DFT results

GaAl3As3Sb in P3m1, -1.2% biaxial strain in the (0001) plane
functional: DFT (r2SCAN)
strain energy: 3.527 meV per atom
mean biaxial stress (tension positive): -1.967 GPa

rhombohedral Hg3ZnS3Te in R3m
functional: r2SCAN+rVV10
remark: doubtful: the gap is so narrow that the bands may be inverted
effective mass of electrons: 0.03 m₀

cubic Cr4PtGaS8 in F-43m
functional: DFT (PBEsol)
enthalpy of formation: -0.65 eV per atom

rhombohedral Zr3C in R-3c
functional: SG4
N(E) within ~0.2 eV of EF: 0.874 states/eV per atom

InAlO3 in R3c
functional: TASK
effective mass of electrons: 0.35 m₀

CsCuC2 in P4/mmm
functional: rev-vdW-DF2
atomic volume: 28.3 Å^3/atom

tetragonal InGa2AlAs4 in I-42m
functional: WC
atomic volume: 24.2 Å^3/atom

rhombohedral CGeSi8 in R3m
functional: DFT (PBEsol)
stiffness matrix element C33: 224.0 GPa
stiffness matrix element C44: 55.32 GPa
polycrystalline Poisson's ratio ν (Hill average): 0.255
Vickers hardness HV from an empirical formula: 8.534 GPa
aggregate compressional wave velocity VP: 7.818 km s⁻¹
isotropic aggregate VS: 4.485 km s⁻¹

tetragonal LaNiSi in I41md
functional: hybrid DFT (HSE06)
enthalpy of formation: -0.75 eV per atom

orthorhombic V3B4 in Immm, under uniaxial strain of +2% in the [100] direction
functional: DFT (LDA)
N(E) within ~0.2 eV of EF: 0.396 states/eV per atom
strain energy: 6.138 meV per atom
stress along the uniaxial loading direction (positive for tension): 11.88 GPa

cubic Ni4In5Sn3 in P-43m
functional: MACE-MPA-0 (machine-learned potential)
B0: 73 GPa

monoclinic BaCuBiTe3 in P21/m
functional: PET-OMat-S (machine-learned potential)
atomic volume: 34.6 Å^3/atom

trigonal Mo2Ru3Ni in P3m1, +2.25% [11-20]/[1-100] shear strain
functional: OFR2
N(E) within ~0.2 eV of EF: 1.058 states/eV per atom

In2AlGaB2N6 in P1, at 1.5 GPa
functional: DFT (r2SCAN)
minimum optical phonon frequency ω_min at the Γ point (imaginary modes negative): 118.3 cm⁻¹
mean high-frequency relative permittivity: 5.391
long-wavelength index of refraction (isotropic average): 2.322

orthorhombic PbSi3CGe3 in Pmm2
functional: hybrid DFT (HSE06)
minimum optical phonon frequency ω_min at the Γ point (imaginary modes negative): 82.62 cm⁻¹

orthorhombic TaNbCN in Pmm2, with the lattice vectors of TaWCN
functional: DFT (r2SCAN)
average nearest-neighbor distance: 2.199 Å
average distance from the Nb site to its 6 nearest neighbors: 2.227 Å